Computed values

self-trapped holes (a peroxide at charge +2) in amorphous In-Ga oxide (In:Ga = 1:5), charge +2, as a peroxide ion, with O bonded to Ga at 1.93 Å, In at 2.31 Å, and O bonded to Ga at 1.94 Å, Ga at 1.95 Å by r2SCAN meta-GGA (remark: a learned potential made the glass) => O-O bond length 1.469 Å, highest harmonic wavenumber of the defect's atoms, with the host held 904 cm-1, mean Bader charge of that O -0.71 e